Calculated properties

clean Si(100)-p(2×2) with buckled dimers, surface Si atom (bonded to 3 Si, and to C of the adsorbate; 0.5 Å below the adsorbate-free surface's top heavy atom) beside reacted CF3COOH (split into C2F3O2 (on Si) and H (on Si)), adsorption density 0.85 nm⁻² by HSE06 ΔSCF on r2SCAN+rVV10 geometries (remark: other products may be lower) => silicon 2p3/2 ionisation energy referred to the adsorbate-free surface's vacuum level after calibration against a single measured line 104.24 eV, ΔE_B(Si 2p3/2) relative to the substrate line -0.05 eV